Computed values

| Formula | Symmetry | Case | Theory | Remark | Result |
|---|---|---|---|---|---|
| InGaZnO₄ in a low-density amorphous state at 5.53 g/cm³ | - | In atom (bonded to 6 O; 3.81 Å from the defect) at an O vacancy holding one H (charge +1; as H on metal; the missing O was bonded to 4 In; nearest metals In at 2.2 Å, In at 2.3 Å, In at 2.5 Å, In at 2.5 Å and Ga at 3.5 Å) | HSE06 on r2SCAN geometries | such values missed their lab check, which had only other elements; a learned potential made the glass | ¹¹⁵In C_Q 149 MHz |
| amorphous SiO2 with 4.1 OH per nm² | - | band of the Si-O stretch of O bonded to Hf and Si (mixed with the Si-O stretch of OH bonded to Si; motion of the slab's own bonds; one mode per cell) at the reacting site before the step O-H* + O-Hf(C5H5)(NMe2)2* → (O)2Hf(C5H5)(NMe2)* + HNMe2 (earlier: HfCp(NMe2)3 binds at O-H and loses NMe2 as HNMe2), 1.5 nm² cell | r2SCAN+rVV10 | not checked against measurements; one small patch, and a learned potential made the glass | infrared intensity per cell for polarization perpendicular to the surface 23 km/mol |
| bare Si(100), with buckled dimers (p(2×2)) | - | reaction BCl3 → BCl2* + Cl* (dissociative adsorption), 1.18 nm² cell | r2SCAN+rVV10 | not checked against measurements | ΔE from reactants at infinite separation to product -2.13 eV; reaction energy (from the separated reactants to the product, at the best site found) -2.40 eV |
| the reaction Ru(MeCp)2(g) + 12 HCOOH(g) → Ru(s) + 24 CO(g) + 19 H2(g) | - | - | ωB97M(2) with measured sublimation enthalpies | the same calculation in ωB97M-V missed its lab check | reaction enthalpy ΔH at T = 298 K 18.77 eV |
| Al(CH₃CH(CH₂)CH₃)2F adsorbed on the Al/Ni-terminated NiAl(110) surface | - | - | detailed balance with unit sticking on optB88-vdW//rev-vdW-DF2 | the same calculation in rev-vdW-DF2 missed its lab check on binding energies | log₁₀ of the desorption rate coefficient in s⁻¹ at 200 °C -0.9; log₁₀ of the desorption rate coefficient in s⁻¹ at 300 °C 2.5; log₁₀ of the desorption rate coefficient in s⁻¹ at 400 °C 4.8 |
| hydroxylated monoclinic HfO2(-111), with 2.3 terminal OH and 2.3 bridging OH per nm² | - | surface Hf atom (bonded to 6 O, and to F of the adsorbate; 1.5 Å below the adsorbate-free surface's top heavy atom; one of 3 alike) beside the adsorbed product of the step O-H* + MoF6 → O-MoF5* + HF, coverage 0.76 per nm² | HSE06 ΔSCF on r2SCAN+rVV10 geometries | its lab check passed, but had no case like this; the product may have lower forms; less sure for a transition metal in a compound | Hf 4f7/2 binding energy shift relative to the substrate peak 0.38 eV |
| *NH₂NH → *NH₂N + *H over Mo(321) | - | - | non-spin-polarized r2SCAN+rVV10//rev-vdW-DF2 in VASP | the same calculation in rev-vdW-DF2 missed its lab check; these minima needn't be the lowest | forward energy barrier measured from the nearest reactant-side minimum along the reaction path 0.796 eV; activation energy for the back reaction from the local minimum just after the saddle point 0.995 eV |
| Cl transfer from adsorbed SiBrCl to the Si/Ti-terminated C54-TiSi₂(131) surface (unit cell with a < b < c) to give SiBr* and Cl* | - | - | RPBE//rev-vdW-DF2 | the top lies below the separated reactants or products | activation energy (E_a) relative to the adsorbed reactant state 0.01 eV |
| vacancy-compensated Nd-doped Pca2₁ ZrO₂, Nd on 6.25% of cation sites and vacancies on 1.56% of O sites | - | stress-free, one quasi-random Zr30Nd2O63 cell, lowest unconstrained path found for polarization reversal in 32 formula units | LDA | not checked against measurements | energy barrier for polarization reversal 24.2 meV per formula unit |
| V_O–F complex near the a-HfO₂/a-InGaZnO₄ interface | - | 0.0 Å into the amorphous HfO2 from interface 1 | HSE06 | one site in one model; shallow levels aren't counted; includes a wider rearrangement of the stack | stable charge q between the valence and conduction band edges of a-InGaZnO₄ 1 e |
| the gas-phase abstraction WF6 + H → WF5 + HF | - | - | ωB97X-D3(BJ) | - | length of the reacting W–F bond in the first reactant 1.84 Å; MBO(W–F) for the reacting bond in the first reactant 1.09; first reactant's Hirshfeld charge on tungsten 0.99 e |
| β-Si3N4 | P63/m | interstitial H next to interstitial H, charge -1, spin 1/2, about Cs symmetry, nucleus: N with 3 Si at 1.70 to 1.74 Å, 1.74 Å from the atom with the most spin | PBEsol on HSE06 geometries | this charge is never the stable one | isotropic ¹⁴N hfcc 56.5 MHz; ¹⁴N dipolar HFCC A_dip (A∥ = A_iso + 2A_dip) 2.80 MHz; ¹⁴N quadrupole coupling constant e²qQ/h -1.77 MHz; site spin magnetisation (Voronoi-cell integration) 0.082 electrons |